First-principles data

Q: What does r2SCAN give for hafnium carbodiimide (space group R-3)?
A: The energy of formation is -0.6 eV per atom.

Q: What does r2SCAN give for V₃₆Au₁₂C₂₅ (space group P31m)?
A: The energy of formation is -0.5 eV per atom.

Task: estimate the r2SCAN result for HfTaN₃ (space group I4/m) (treated as non-magnetic).
Answer: energy of formation -1.4 eV per atom

Task: estimate the r2SCAN result for Li2PrAlO4 (space group I-42m).
Answer: energy of formation -3.0 eV per atom

Q: What does r2SCAN give for CsRb2Bi2Ta3O12 (space group R-3m)?
A: The energy of formation is -2.4 eV per atom.

Q: What does LDA give for Th₂NiN (space group Cmcm)?
A: The energy of formation is -1.0 eV per atom.

Task: estimate the r2SCAN result for Na₂SbAsO₆ (space group Imma).
Answer: energy of formation -1.6 eV per atom

Q: What does r2SCAN give for Ti₂BO (space group Cmcm)?
A: The energy of formation is -1.8 eV per atom.

Task: estimate the r2SCAN result for Cs₈(NO₂)(N₃)₇ (space group Pc).
Answer: energy of formation -0.3 eV per atom

Task: estimate the r²SCAN+rVV10 result for SmSe₂S (space group Cmcm).
Answer: energy of formation -1.5 eV per atom

Q: What does r²SCAN+rVV10 give for Cs2CuSc3Se6 (space group P321)?
A: The energy of formation is -1.6 eV per atom.

Q: What does r2SCAN give for LaYMgO₄ (space group Pnma)?
A: The energy of formation is -3.4 eV per atom.